[r²SCAN+rVV10 with HSE06 band edges] AgAuTeSe3 (P21/m), Br on Se's site, site 4f at 0.06 0.01 0.29 (remark: further charges may be stable): transition level ε(0/+) measured from the VBM = 0.20 eV, transition level ε(0/+) measured down from the CBM = 0.02 eV
[r²SCAN+rVV10 with HSE06 band edges] ordered ZnTe0.5Se0.5 (I-42d), nitrogen at the tellurium position (N_Te): transition level ε(-/0) measured from the VBM = 0.06 eV, transition level ε(-/0) measured down from the CBM = 2.23 eV
[r²SCAN+rVV10 with HSE06 band edges] Cl2Re3Se4Tl (P-1), rhenium monovacancy (V_Re), site 2i at 0.28 0.42 0.02: transition level ε(2-/-) measured from the VBM = 1.59 eV, transition level ε(2-/-) measured down from the CBM = 0.59 eV, transition level ε(3-/2-) measured from the VBM = 2.13 eV, transition level ε(3-/2-) measured down from the CBM = 0.06 eV
[DFT-HSE06] Be3F9RbZn (P-6c2), zinc self-interstitial (Zn_i) (remark: further charges may be stable): transition level ε(0/2+) measured from the VBM = 4.81 eV, transition level ε(0/2+) measured down from the CBM = 3.99 eV
[DFT-r2SCAN] 4H-CSi, defect pair of oxygen at the carbon position and oxygen at the carbon position (O_C–O_C): transition level ε(0/2+) measured from the VBM = 1.94 eV, transition level ε(-/0) measured from the VBM = 2.58 eV
[DD-RSH-CAM] ordered AgAlTe0.5S1.5 (C2), tellurium monovacancy (V_Te): transition level ε(0/2+) measured from the VBM = 1.48 eV, transition level ε(0/2+) measured down from the CBM = 1.63 eV, transition level ε(-/0) measured from the VBM = 2.21 eV, transition level ε(-/0) measured down from the CBM = 0.90 eV, transition level ε(2-/-) measured from the VBM = 2.72 eV, transition level ε(2-/-) measured down from the CBM = 0.38 eV
[DFT-HSE06] ordered AgInTe0.5Se1.5 (C2), hydrogen interstitial (H_i): transition level ε(0/+) measured from the VBM = 0.92 eV, transition level ε(0/+) measured down from the CBM = 0.01 eV
[DFT-HSE06] rhombohedral As2Te3, tellurium monovacancy (V_Te), site 6c at 0 0 0.22 (remark: further charges may be stable): transition level ε(0/2+) measured from the VBM = 0.34 eV, transition level ε(0/2+) measured down from the CBM = 0.18 eV
[r²SCAN with HSE06 band edges] cubic SZn, arsenic at the sulfur position (As_S): transition level ε(-/0) measured from the VBM = 1.25 eV, transition level ε(-/0) measured down from the CBM = 2.12 eV
[r²SCAN+rVV10 with HSE06 band edges] GaSc3Te6 (Cmc2_1), gallium monovacancy (V_Ga): transition level ε(-/+) measured from the VBM = 0.25 eV, transition level ε(-/+) measured down from the CBM = 0.80 eV, transition level ε(3-/-) measured from the VBM = 0.53 eV, transition level ε(3-/-) measured down from the CBM = 0.53 eV
[DD-RSH-CAM] BaBiFMg (P4/nmm), fluorine monovacancy (V_F): transition level ε(0/+) measured from the VBM = 1.25 eV, transition level ε(0/+) measured down from the CBM = 0.46 eV
[r²SCAN+rVV10 with HSE06 band edges] Al2As3K3 (P2_1/m), aluminum monovacancy (V_Al) (remark: further charges may be stable): transition level ε(-/+) measured from the VBM = 0.62 eV, transition level ε(-/+) measured down from the CBM = 1.47 eV, transition level ε(3-/2-) measured from the VBM = 1.54 eV, transition level ε(3-/2-) measured down from the CBM = 0.55 eV
[r²SCAN with HSE06 band edges] α-La2O6W, oxygen monovacancy (V_O), site 2a at 0 0.01 0.54 (remark: further charges may be stable): transition level ε(+/2+) measured from the VBM = 3.25 eV, transition level ε(+/2+) measured down from the CBM = 1.09 eV
[DFT-HSE06] La2O7Ti2 (P2_1), lanthanum monovacancy (V_La), site 2a at 0.23 0.59 0.4 (remark: further charges may be stable): transition level ε(2+/3+) measured from the VBM = 0.79 eV, transition level ε(2+/3+) measured down from the CBM = 3.78 eV, transition level ε(+/2+) measured from the VBM = 1.03 eV, transition level ε(+/2+) measured down from the CBM = 3.53 eV, transition level ε(-/+) measured from the VBM = 1.15 eV, transition level ε(-/+) measured down from the CBM = 3.41 eV
[DFT-HSE06] BaGe2 (Pnma), phosphorus at the germanium position (P_Ge), site 4c at 0.2 0.25 0.46 (remark: further charges may be stable): transition level ε(-/+) measured from the VBM = 0.95 eV, transition level ε(-/+) measured down from the CBM = 0.04 eV
[r²SCAN with HSE06 band edges] O6Sr3W (R-3), oxygen monovacancy (V_O), site 18f at 0.03 0.18 0.41 (remark: further charges may be stable): transition level ε(+/2+) measured from the VBM = 3.35 eV, transition level ε(+/2+) measured down from the CBM = 1.38 eV, transition level ε(0/+) measured from the VBM = 4.06 eV, transition level ε(0/+) measured down from the CBM = 0.67 eV
[r²SCAN with HSE06 band edges] ordered LiTa0.75Nb0.25O3 (R3), cobalt at the lithium position (Co_Li), site 3a at 0 0 0.75 (remark: further charges may be stable): transition level ε(3+/4+) measured from the VBM = 0.75 eV, transition level ε(3+/4+) measured down from the CBM = 4.44 eV, transition level ε(2+/3+) measured from the VBM = 1.39 eV, transition level ε(2+/3+) measured down from the CBM = 3.80 eV, transition level ε(+/2+) measured from the VBM = 2.49 eV, transition level ε(+/2+) measured down from the CBM = 2.70 eV
[r²SCAN+rVV10 with HSE06 band edges] Au3Bi4Sm3 (I-43d), gold self-interstitial (Au_i) (remark: 4f levels left out): transition level ε(0/+) measured from the VBM = 0.77 eV, transition level ε(0/+) measured down from the CBM = 0.00 eV
[DD-RSH-CAM] HgCd2SeS2 (Cmc21), Li on Hg's site (remark: further charges may be stable): transition level ε(-/+) measured from the VBM = 0.25 eV, transition level ε(-/+) measured down from the CBM = 1.55 eV
[DFT-HSE06] ordered Cd0.25Zn0.75Se (P-4m2), neodymium at the cadmium position (Nd_Cd) (remark: 4f levels left out): transition level ε(0/+) measured from the VBM = 2.09 eV, transition level ε(0/+) measured down from the CBM = 0.02 eV
[r²SCAN with HSE06 band edges] BaMg3N4Ti (Cm), potassium at the barium position (K_Ba) (remark: further charges may be stable): transition level ε(-/0) measured from the VBM = 0.58 eV, transition level ε(-/0) measured down from the CBM = 2.75 eV
[DFT-HSE06] AgIn3P2Te2 (P-4m2), strontium at the silver position (Sr_Ag): transition level ε(0/+) measured from the VBM = 0.72 eV, transition level ε(0/+) measured down from the CBM = 0.00 eV
[DFT-HSE06] ordered Hg0.125Cd0.875Te (F-43m), indium at the cadmium position (In_Cd), site 24g at 0.0 0.25 0.25: transition level ε(0/+) measured from the VBM = 1.28 eV, transition level ε(0/+) measured down from the CBM = 0.00 eV
[DFT-HSE06] Cd3ZnSe4 (P-43m), N on Se's site (remark: further charges may be stable): transition level ε(0/+) measured from the VBM = 0.13 eV, transition level ε(0/+) measured down from the CBM = 1.57 eV, transition level ε(-/0) measured from the VBM = 0.14 eV, transition level ε(-/0) measured down from the CBM = 1.55 eV